BiSbSeTe2, 2D slab by LDA (remark: doubtful) => electron affinity 4.9 eV
ZrSiS (P4/nmm, No. 129), Ti-on-Zr substitution (TiZr), doped at 1 in 8, biaxially strained by -2.4% in the (001) plane by HSE06 => theoretical gap between filled and empty levels 0.000 eV
IrCo3 (110) (Cmc21, No. 36), thickness t = 13.1 Å by PBE => surface energy 2.7 J/m²
SnGeO4 (100) (P-421m, No. 113), thickness t = 9.2 Å by r²SCAN (remark: doubtful: it includes the strain energy of another functional's geometry) => surface energy 1.3 J/m²
HfSnS2Se2 (C2), Sb substituting for Sn, 1 in 5 by PBE => net spin moment of the cell 0.992 μB, largest spin moment on one atom 0.109 μB
MnAsO3 (11-20) (R3m, No. 160), thickness t = 5.5 Å by PBEsol => mean distance to the nearest neighbour 1.827 Å, distance between the film's outermost nuclei 5.126 Å, shortest distance between two atoms 1.789 Å
Ti2Al2CN (Imm2, No. 44) by PET-MAD-S 1.6 (machine-learned potential) => volume 12 Å³ per atom
B4 MgO (10-10), thickness t = 8.6 Å by r²SCAN => surface energy 1.5 J/m²; vs expt.: MgO (Fm-3m): mean surface energy 1 J/m² (298 K, in vacuum or inert gas)
Hf2Ti3CN4 (R-3m, No. 166) by PBEsol => density of states within about 0.4 eV of the Fermi level 0.350 states/eV per atom
NaCuSe (100) (P4/nmm, No. 129), thickness t = 8.1 Å by SevenNet-l3i5 (machine-learned potential) => surface energy 0.3 J/m²
LaAl3, film with its surfaces parallel to the (0001) planes, ~9 Å thick, outermost Al replaced by Au by PBEsol => theoretical band gap 0.0 eV
Ba3Al2Si2 (010) (Immm, No. 71), thickness t = 5.0 Å by r²SCAN (remark: doubtful: it includes the strain energy of another functional's geometry) => surface energy 0.7 J/m²
M-YTaO4 (010), thickness t = 5.5 Å by PBEsol => ionization energy 6.9 eV
Ag by SCC-DFTB (tight binding) => density of states within about 0.2 eV of the Fermi level 0.338 states/eV per atom, mean Fermi velocity 11.65 10⁵ m/s
InAlO3 (R3c, No. 161) by PBEsol => elastic Debye temperature 619.6 K
Ta3Nb3Fe7 (R3m) by PBEsol => density 11.47 g/cm³, mean distance to the nearest neighbour 2.537 Å, lattice constant a 4.801 Å, lattice constant c 26.39 Å, mean distance from Ta to its 14 nearest neighbours 2.844 Å, mean distance from Nb to its 14 nearest neighbours 2.845 Å
GeSiO4 (Cmmm, No. 65) by rSCAN (remark: doubtful: it includes the strain energy of another functional's geometry) => formation energy -2.4 eV per atom
LiPdAgIn (110) (F-43m, No. 216), thickness t = 4.5 Å by MACE-MPA-0 (machine-learned potential) => surface energy 0.8 J/m²
WSeTe, neutral Te vacancy (VTe) in a sheet, 36-atom supercell by PBEsol (remark: doubtful) => ionization energy 5.3 eV
ZrTiSn2 (Pmn21, No. 31), In-on-Sn substitution (InSn) (10-fold site), 1/16 substitution by r²SCAN => density of states within about 0.4 eV of the Fermi level 0.493 states/eV per atom
In4P3As (P1, No. 1), Sn-on-In substitution (SnIn) (site 1 of 4), 1/16 substitution by r2SCAN+rVV10 (remark: doubtful: it includes the strain energy of another functional's geometry) => substitution energy 1.3 eV
Ti2GeO6 (C2) by PBEsol => volume 17 Å³ per atom
WMoSi4 (010) (Cmmm, No. 65), thickness t = 3.9 Å by AM05 => density of states within about 0.2 eV of the Fermi level 1.108 states/eV per atom
In2GaTe2Se (P3m1, No. 156), Pb-on-In substitution (PbIn) (next to 6 Te), 25% Pb-doped by LDA => density of states within about 0.4 eV of the Fermi level 0.362 states/eV per atom